Calculated properties

compound & system & method & remark & result \\
\hline
amorphous In-Ga oxide (In:Ga = 3:1) & O atom (bonded to 4 In; 2.85 Å from the defect) at interstitial H (charge -1; as H on metal; nearest metals In at 1.8 Å, Ga at 2.1 Å, In at 2.7 Å, In at 2.9 Å and In at 3.3 Å) & r²SCAN & such values missed their lab check; a learned potential made the glass; usually not the lowest form at this charge & ¹⁷O quadrupole coupling C_Q (eQV_zz/h) -1.85 MHz; quadrupolar asymmetry parameter η$_{Q}$ 0.69 \\
amorphous In-Ga-Zn oxide (In:Ga:Zn = 10:1:1) & O atom (bonded to 3 In; 3.53 Å from the defect) at an O vacancy with one H 2.7 Å away (charge -1; as H on metal; the missing O was bonded to 3 In; the metals nearest to the vacant site are Ga at 1.6 Å, In at 2.1 Å, In at 2.1 Å, In at 2.2 Å and In at 3.9 Å) & HSE06 on r²SCAN geometries & such values missed their lab check; a learned potential made the glass; it may ionize in a larger cell; metals trap two of the electrons, and in HSE06 such forms are almost never as stable as charge +1 & ¹⁷O quadrupole coupling C_Q (eQV_zz/h) -4.72 MHz \\
amorphous GaZnO_x (Ga/Zn = 1/1) & O atom (bonded to 3 Ga; 3.40 Å from the defect) at interstitial H (charge +1; as a hydroxyl; nearest metals Ga at 2.4 Å, Ga at 2.5 Å, Zn at 2.8 Å, Zn at 2.8 Å and Ga at 3.0 Å) & r²SCAN & such values missed their lab check; a learned potential made the glass & ¹⁷O quadrupole coupling C_Q (eQV_zz/h) 5.00 MHz; quadrupolar asymmetry parameter η$_{Q}$ 0.09 \\
amorphous GaZnO_x (Ga/Zn = 5/1) & O atom (bonded to 3 Ga at 1.90 to 1.96 Å), defect-free, quenched sample 3 & HSE06 on r²SCAN geometries & such values missed their lab check; a learned potential made the glass & ¹⁷O quadrupole coupling C_Q (eQV_zz/h) -4.81 MHz \\
amorphous In-Ga-Zn oxide (In:Ga:Zn = 2:1:3) & O atom (bonded to 1 In and 4 Zn; 3.89 Å from the defect) at an O vacancy (charge 0; the missing O was bonded to 2 In and 2 Zn; nearest metals Zn at 1.4 Å, In at 1.8 Å, Zn at 1.9 Å, In at 2.5 Å and In at 3.5 Å) & LAK on r²SCAN geometries & such values missed their lab check; a learned potential made the glass & ¹⁷O quadrupole coupling C_Q (eQV_zz/h) 1.69 MHz \\
a-InGaZnO$_{4}$ (cooling rate 3 K/ps) & O atom (bonded to 1 In and 2 Ga; 2.94 Å from the defect) at an O vacancy (charge +2; the missing O was bonded to 1 In, 1 Ga and 1 Zn; nearest metals In at 2.1 Å, Ga at 2.4 Å, Zn at 2.7 Å, Ga at 3.6 Å and Ga at 3.7 Å) & HSE06 on r²SCAN geometries & such values missed their lab check; a learned potential made the glass; includes a lasting rearrangement of the glass & ¹⁷O quadrupole coupling C_Q (eQV_zz/h) 5.81 MHz \\
amorphous In-Ga-Zn oxide (In:Ga:Zn = 2:3:1) & O atom (bonded to 2 In and 1 Ga; 3.32 Å from the defect) at an O vacancy holding two H (charge +2; as one H on metal and a hydroxyl; the missing O was bonded to 1 In and 2 Ga; nearest metals Ga at 1.8 Å, In at 2.2 Å, Ga at 2.5 Å, Ga at 3.4 Å and Ga at 3.8 Å) & r²SCAN & such values missed their lab check; a learned potential made the glass; the sign means little, as η is near 1 & ¹⁷O quadrupole coupling C_Q (eQV_zz/h) 3.46 MHz; quadrupolar asymmetry parameter η$_{Q}$ 0.93 \\
amorphous phase of In-Ga-Zn-O with 5:1:3 cation stoichiometry & O atom (bonded to 2 In and 1 Ga; 3.73 Å from the defect) at interstitial H (charge -1; as H on metal; nearest metals Zn at 1.7 Å, In at 1.9 Å, In at 2.7 Å, In at 3.3 Å and Ga at 3.3 Å) & r²SCAN & such values missed their lab check; a learned potential made the glass; usually not the lowest form at this charge & ¹⁷O quadrupole coupling C_Q (eQV_zz/h) 5.36 MHz; quadrupolar asymmetry parameter η$_{Q}$ 0.54 \\
amorphous GaZnO_x (Ga/Zn = 1/5) & O atom (bonded to 4 Zn at 1.90 to 2.06 Å), defect-free, quenched sample 3 & HSE06 on r²SCAN geometries & such values missed their lab check; a learned potential made the glass & ¹⁷O quadrupole coupling C_Q (eQV_zz/h) 2.27 MHz \\
amorphous InZnO_x (In/Zn = 2/1) & O atom (bonded to 1 In and 2 Zn; 1.99 Å from the defect) at interstitial H (charge -1; as a hydroxyl; nearest metals Zn at 2.4 Å, Zn at 2.6 Å, In at 2.7 Å, In at 2.8 Å and In at 2.8 Å) & HSE06 on r²SCAN geometries & such values missed their lab check; a learned potential made the glass; it may ionize in a larger cell; metals trap two of the electrons, and in HSE06 such forms are almost never as stable as charge +1 & ¹⁷O quadrupole coupling C_Q (eQV_zz/h) -5.36 MHz \\
amorphous In-Ga-Zn oxide (In:Ga:Zn = 2:1:1) & O atom (bonded to 4 In; 3.39 Å from the defect) at interstitial H (charge -1; as H on metal; nearest metals In at 1.8 Å, In at 2.1 Å, In at 2.8 Å, Ga at 3.1 Å and In at 3.2 Å) & LAK on r²SCAN geometries & such values missed their lab check; a learned potential made the glass; usually not the lowest form at this charge & ¹⁷O quadrupole coupling C_Q (eQV_zz/h) -2.37 MHz \\
amorphous phase of In-Ga-Zn-O with 1:1:2 cation stoichiometry & O atom (bonded to 2 Ga and 2 Zn at 1.96 to 2.07 Å), defect-free, quenched sample 7 & r²SCAN & such values missed their lab check; a learned potential made the glass & ¹⁷O quadrupole coupling C_Q (eQV_zz/h) 3.40 MHz; quadrupolar asymmetry parameter η$_{Q}$ 0.34 \\
amorphous GaZnO_x (Ga/Zn = 1/2) & O atom (bonded to 2 Ga and 1 Zn at 1.83 to 1.91 Å), defect-free, quenched sample 5 & HSE06 on r²SCAN geometries & such values missed their lab check; a learned potential made the glass & ¹⁷O quadrupole coupling C_Q (eQV_zz/h) 6.02 MHz \\
amorphous InZnO_x (In/Zn = 1/2) & O atom (bonded to 4 Zn; 3.07 Å from the defect) at interstitial H (charge -1; as a hydroxyl; nearest metals Zn at 2.4 Å, Zn at 2.4 Å, In at 2.6 Å, In at 2.7 Å and Zn at 2.7 Å) & r²SCAN & such values missed their lab check; a learned potential made the glass; it may ionize in a larger cell; metals trap two of the electrons, and in HSE06 such forms are almost never as stable as charge +1; includes a lasting rearrangement of the glass & ¹⁷O quadrupole coupling C_Q (eQV_zz/h) -1.61 MHz; quadrupolar asymmetry parameter η$_{Q}$ 0.52 \\
amorphous In-Ga oxide (In:Ga = 1:1) & O atom (bonded to 1 In and 2 Ga; 2.96 Å from the defect) at interstitial H (charge +1; as a hydroxyl; nearest metals In at 2.4 Å, Ga at 2.4 Å, Ga at 2.5 Å, In at 2.6 Å and In at 3.8 Å) & r²SCAN & such values missed their lab check; a learned potential made the glass & ¹⁷O quadrupole coupling C_Q (eQV_zz/h) 5.77 MHz; quadrupolar asymmetry parameter η$_{Q}$ 0.18 \\
amorphous In-Zn oxide (In:Zn = 1:3) & O atom (bonded to 2 In and 2 Zn at 1.89 to 2.43 Å), defect-free, quenched sample 7 & HSE06 on r²SCAN geometries & such values missed their lab check; a learned potential made the glass & ¹⁷O quadrupole coupling C_Q (eQV_zz/h) 3.70 MHz \\
amorphous phase of In-Ga-Zn-O with 3:1:2 cation stoichiometry & O atom (bonded to 1 In, 1 Ga and 2 Zn; 3.33 Å from the defect) at interstitial H (charge +1; as a hydroxyl; nearest metals In at 2.4 Å, In at 2.4 Å, Ga at 2.4 Å, Zn at 2.6 Å and Zn at 3.2 Å) & LAK on r²SCAN geometries & such values missed their lab check; a learned potential made the glass & ¹⁷O quadrupole coupling C_Q (eQV_zz/h) -1.96 MHz \\
amorphous phase of In-Ga-Zn-O with 1:3:2 cation stoichiometry & O atom (bonded to 1 In, 1 Ga and 2 Zn; 2.85 Å from the defect) at an O vacancy holding one H (charge +1; as H on metal; the missing O was bonded to 2 In and 1 Ga; nearest metals In at 1.9 Å, In at 2.1 Å, Ga at 2.8 Å, Zn at 3.3 Å and Ga at 3.4 Å) & r²SCAN & such values missed their lab check; a learned potential made the glass & ¹⁷O quadrupole coupling C_Q (eQV_zz/h) -2.11 MHz; quadrupolar asymmetry parameter η$_{Q}$ 0.69 \\
amorphous phase of In-Ga-Zn-O with 1:4:1 cation stoichiometry & O atom (bonded to 2 Ga and 1 Zn at 1.82 to 2.02 Å), defect-free, quenched sample 7 & HSE06 on r²SCAN geometries & such values missed their lab check; a learned potential made the glass & ¹⁷O quadrupole coupling C_Q (eQV_zz/h) 6.47 MHz \\
amorphous GaZnO_x (Ga/Zn = 2/1) & O atom (bonded to 1 Ga and 2 Zn; to 2 Ga and 2 Zn without the defect; 1.62 Å from the defect) at interstitial H (charge +1; as a hydroxyl; nearest metals Ga at 2.3 Å, Ga at 2.4 Å, Ga at 2.6 Å, Zn at 2.6 Å and Zn at 3.0 Å) & HSE06 on r²SCAN geometries & such values missed their lab check; a learned potential made the glass & ¹⁷O quadrupole coupling C_Q (eQV_zz/h) -3.90 MHz \\
amorphous phase of In-Ga-Zn-O with 3:2:1 cation stoichiometry & O atom (bonded to 3 In and 1 Zn at 1.95 to 2.22 Å), defect-free, quenched sample 8 & HSE06 on r²SCAN geometries & such values missed their lab check; a learned potential made the glass & ¹⁷O quadrupole coupling C_Q (eQV_zz/h) 2.17 MHz \\
amorphous-phase In$_{2}$O$_{3}$ & O atom (bonded to 4 In; 3.65 Å from the defect) at interstitial H (charge -1; as H on metal; nearest metals In at 1.8 Å, In at 2.0 Å, In at 3.1 Å, In at 3.2 Å and In at 3.2 Å) & r²SCAN & such values missed their lab check; a learned potential made the glass; usually not the lowest form at this charge & ¹⁷O quadrupole coupling C_Q (eQV_zz/h) 2.49 MHz; quadrupolar asymmetry parameter η$_{Q}$ 0.36 \\
amorphous-phase Ga$_{2}$O$_{3}$ & O atom (bonded to 3 Ga at 1.86 to 2.01 Å), defect-free, quenched sample 5 & HSE06 on r²SCAN geometries & such values missed their lab check; a learned potential made the glass & ¹⁷O quadrupole coupling C_Q (eQV_zz/h) 7.15 MHz \\
amorphous In-Ga-Zn oxide (In:Ga:Zn = 4:1:1) & O atom (bonded to 1 In, 1 Ga and 1 Zn at 1.85 to 2.17 Å), defect-free, quenched sample 6 & r²SCAN & such values missed their lab check; a learned potential made the glass & ¹⁷O quadrupole coupling C_Q (eQV_zz/h) 2.60 MHz; quadrupolar asymmetry parameter η$_{Q}$ 0.68 \\
amorphous InZnO_x (In/Zn = 1/1) & O atom (bonded to 3 In at 2.02 to 2.32 Å), defect-free, quenched sample 5 & r²SCAN & such values missed their lab check; a learned potential made the glass & ¹⁷O quadrupole coupling C_Q (eQV_zz/h) 6.01 MHz; quadrupolar asymmetry parameter η$_{Q}$ 0.34 \\
amorphous In-Ga-Zn oxide (In:Ga:Zn = 1:3:6) & O atom (neighbours Ga at 1.90 Å (which has 4 O), Zn at 1.97 Å (4 O), Zn at 2.03 Å (3 O), In at 2.17 Å (5 O); 2.61 Å from the defect) at an O vacancy (charge 0; the missing O was bonded to 1 Ga and 3 Zn; nearest metals Ga at 1.6 Å, Zn at 1.7 Å, Zn at 1.8 Å, Zn at 2.7 Å and Zn at 3.0 Å) & HSE06 on r²SCAN geometries & such values missed their lab check; a learned potential made the glass & ¹⁷O quadrupole coupling C_Q (eQV_zz/h) 2.24 MHz; quadrupolar asymmetry parameter η$_{Q}$ 0.06 \\
amorphous InZnO_x (In/Zn = 5/1) & O atom (bonded to 4 In; 3.42 Å from the defect) at an O vacancy holding one H (charge +1; as H on metal; the missing O was bonded to 3 In; nearest metals In at 2.0 Å, In at 2.3 Å, In at 2.3 Å, Zn at 3.0 Å and In at 3.4 Å) & HSE06 on r²SCAN geometries & such values missed their lab check; a learned potential made the glass & ¹⁷O quadrupole coupling C_Q (eQV_zz/h) 2.26 MHz \\
amorphous phase of In-Ga-Zn-O with 1:1:4 cation stoichiometry & O atom (bonded to 2 Ga and 1 Zn at 1.84 to 2.03 Å), defect-free, quenched sample 6 & HSE06 on r²SCAN geometries & such values missed their lab check; a learned potential made the glass & ¹⁷O quadrupole coupling C_Q (eQV_zz/h) 5.98 MHz \\
amorphous InGaO_x (In/Ga = 1/5) & O atom (bonded to 1 In and 2 Ga; 3.24 Å from the defect) at an O vacancy holding two H (charge +2; as one H on metal and a hydroxyl; the missing O was bonded to 1 In and 2 Ga; nearest metals Ga at 1.8 Å, Ga at 1.9 Å, In at 2.3 Å, Ga at 3.1 Å and Ga at 3.3 Å) & HSE06 on r²SCAN geometries & such values missed their lab check; a learned potential made the glass & ¹⁷O quadrupole coupling C_Q (eQV_zz/h) 5.31 MHz \\
amorphous InGaO_x (In/Ga = 1/2) & O atom (bonded to 2 In and 1 Ga; 3.77 Å from the defect) at an O vacancy (charge +2; the missing O was bonded to 2 Ga; nearest metals Ga at 2.2 Å, Ga at 2.7 Å, Ga at 2.9 Å, In at 3.4 Å and In at 3.5 Å) & r²SCAN & such values missed their lab check; a learned potential made the glass & ¹⁷O quadrupole coupling C_Q (eQV_zz/h) 5.26 MHz; quadrupolar asymmetry parameter η$_{Q}$ 0.11 \\